GW (G₀W₀@r2SCAN) predicts that Rb2Ba(O2)2 in Ibam (start: r²SCAN) has a calculated Eg of 5.62 eV. r2SCAN meta-GGA gives Re5Hf9 in P6_3/mmc, no. 194 a calculated Eg of 0.00 eV. r2SCAN meta-GGA predicts that PtTiSc in Pnma, no. 62 has a calculated Eg of 0.00 eV. HSE06 hybrid DFT gives BiAgRb2I6 in Fm-3m, no. 225 a calculated Eg of 1.46 eV. r2SCAN meta-GGA predicts that HgCuLi4O4 in Pmm2, no. 25 has a calculated Eg of 1.29 eV. DFT (PBE) predicts that PbBa3N in Pm-3m, no. 221 has a calculated Eg of 0.00 eV. HSE06 hybrid DFT gives PdBaC2 in P4/nmm, no. 129 a calculated Eg of 1.50 eV. HSE06 hybrid DFT gives Hf2SrO4F2 in C2/c, no. 15 a calculated Eg of 5.90 eV.